crystal & space group & theory & shear modulus [GPa] & Young's modulus [GPa] \\
\hline
W13Mo3 & Amm2 & DFT (r2SCAN) & 155 & 398 \\
tetragonal Mg-Pd-Hg compound MgPd5Hg2 & I4/mmm, No. 139 & DFT (r2SCAN) & 42 & 115 \\
monoclinic CuCd2GaSeS3 & Cm, No. 8 & DFT (r2SCAN) & 23 & 63 \\
tetragonal LiCu2PSe4 & I-42m, No. 121 & r2SCAN+rVV10 & 22 & 59 \\
Gd3GaO & Pm-3m & DFT (r2SCAN) & 48 & 121 \\
tetragonal Mg2MnF6 (magnesium manganese fluoride) & P4_2/mnm, No. 136 & r2SCAN+rVV10 & 43 & 113 \\
orthorhombic La-Pb-Sn compound La3PbSn6 & Cmmm, No. 65 & DFT (r2SCAN) & 30 & 76 \\
orthorhombic Ti-Pt compound Ti2Pt3 & Cmcm, No. 63 & DFT (r2SCAN) & 58 & 159 \\
cubic Ca-Mg-Al compound Ca2MgAl & Fm-3m, No. 225 & r2SCAN+rVV10 & 24 & 58 \\
Er2Mo2C3 & C2/m & DFT (r2SCAN) & 112 & 276 \\
rhombohedral silver tin diselenide & R-3m, No. 166 & r2SCAN+rVV10 & 30 & 78 \\
orthorhombic Mg-Co-Ga compound Mg2CoGa3 & Cmcm, No. 63 & DFT (r2SCAN) & 46 & 117 \\